According to r²SCAN, La5N4H [C2/m] has a volume of 18.5 Å³ per atom. According to r²SCAN, CdSb2O6 [P321] has a volume of 12.4 Å³ per atom. At the r²SCAN level, UB6O12 [R-3] shows a volume of 15.2 Å³ per atom. At the r2SCAN+D4 level, GeSb4Te4 [P-3m1] shows a volume of 31.1 Å³ per atom. According to rev-vdW-DF2, TiNb4Mo3Te [P4/nmm] has a volume of 17.8 Å³ per atom. According to r²SCAN, Cu6MnSb6SiF42 [R-3] has a volume of 14.1 Å³ per atom. At the r²SCAN level, Ba2Nb2O5N [Cmcm] shows a volume of 14.4 Å³ per atom. According to r²SCAN, MgMnSi [P4/nmm] has a volume of 16.7 Å³ per atom. At the r2SCAN+rVV10 level, Ag5Hf2F13 [P1] shows a volume of 13.3 Å³ per atom. At the r2SCAN+U level, SrLa3MgCoO8 [Cm] shows a volume of 13.3 Å³ per atom. At the r²SCAN level, Si7B5C7 [Cm] shows a volume of 10.1 Å³ per atom. According to r2SCAN+rVV10, Cs2HgSnS4 [Pbca] has a volume of 33.8 Å³ per atom.